Calculated properties

Compound	Symmetry	System	Theory	Remark	Result
amorphous gallium zinc oxide with an atomic Ga:Zn ratio of 1:5	-	O atom (bonded to 1 Ga and 2 Zn; 2.95 Å from the defect) at an O vacancy holding one H (charge +1; as H on metal; the missing O was bonded to 1 Ga and 2 Zn; nearest metals Zn at 1.7 Å, Zn at 1.8 Å, Ga at 2.9 Å, Zn at 3.0 Å and Zn at 3.5 Å)	LAK on r2SCAN geometries	such values missed their lab check; a learned potential made the glass	quadrupole coupling C_Q of ¹⁷O 4.16 MHz
diamond cubic Si	Fd-3m	As on Si's site next to Pt on Si's site, net spin 0 μB at charge +1 and 1 μB at charge 0	HSE06 + one-dimensional multiphonon theory	from an extrapolated curve; other routes probably dominate; such values missed their lab check badly, and real capture can be far faster	direct multiphonon capture cross-section at 150 K (hole capture at charge 0) 3.8e-22 cm²; direct multiphonon capture cross-section at 450 K (hole capture at charge 0) 1.1e-18 cm²; direct multiphonon capture coefficient at 300 K (hole capture at charge 0) 8.6e-13 cm³/s; activation energy of the capture cross-section near 300 K (hole capture at charge 0) 0.20 eV
cleavage of the Ge–Ge bond in the Ge cluster model Ge(GeH3)(OH)2-GeH3 by aqueous HF2⁻	-	3 additional explicit water molecules, 1 M etchant, associative mechanism	PBE0-D3(BJ)/SMD//B3LYP-D4	this method missed its lab check; the change with temperature is unreliable; ωB97M-V's barriers for Ge and SiGe are far above those from measured etch rates	log10 of the Eyring rate per bond in s⁻¹ (80 °C, 1 mol/L of etchant) -5.4
Ti	P63/mmc	interstitial N at the prismatic ⟨a⟩ edge dislocation, Burgers vector 1/3⟨11-20⟩, line along [0001], glide plane (1-100), one defect per 9.2 Å of line	PBEsol	-	distance from N to its nearest atom (at the core) 2.04 Å; Löwdin charge of N (at the core) -0.78 e; distance of its best site from the core's centre 6.8 Å; excess Voronoi volume of its best site in the clean core 4.0 %
NH2- and H-covered (10-10) face of GaN (one NH2 on each topmost gallium, one H on each topmost nitrogen)	-	etch step *Ga + *NH + HF(g) + NH3(g) → *Ga-F + *NH-H + NH3(g) (HF splitting its H-F bond over Ga and NH, with NH3 as the proton's relay), computational cell spanning 0.99 nm² in the surface plane	RPBE//r2SCAN+rVV10	not checked against measurements; a barrierless path may exist; a higher saddle may lie on the way; other bonds change too; the saddle covers only a later part of the step	activation barrier (from an intermediate) 0.68 eV; transition-state energy (relative to the separated reactants) 0.22 eV; overall barrier (largest rise from any state to a later one, desorption included) 1.01 eV
Al2O3	-	recoiling Al atom, corundum structure, bonded to 6 O, 190-atom cell at 0 K, kicked about 3° off [000-1], 61° from pointing at a bonded neighbour, on a line that passes 0.2 Å from the Al atom 3.8 Å ahead, one trajectory after a recoil of 15.7 eV	RPBE on r2SCAN geometries	not checked against measurements	energy stored in the relaxed damage 2.32 eV
HfSiO4 (hafnium(IV) silicate)	I41/amd, tetragonal	P–vacancy defect pair (PSi–VSi), charge -3, atom: O with 1 P at 1.54 Å and 2 Hf at 2.19 to 2.40 Å, 1.5 Å from the defect	r2SCAN	-	Bader charge of O (ground state) -1.49 e; change in the Bader charge of O (from the perfect crystal) -0.01 e
the gas-phase silylation SiH2I2 + SiH2Cl2 → SiHCl2SiHI2 + H2	-	-	transition-state theory with Eckart tunneling on ωB97M-V//ωB97X-D3(BJ)	not checked against measurements	log10 of the reaction probability per collision (100 °C, high-pressure limit) -42.2; log10 of the reaction probability per collision (200 °C, high-pressure limit) -34.5; log10 of the reaction probability per collision (300 °C, high-pressure limit) -29.4; log10 of the reaction probability per collision (400 °C, high-pressure limit) -25.8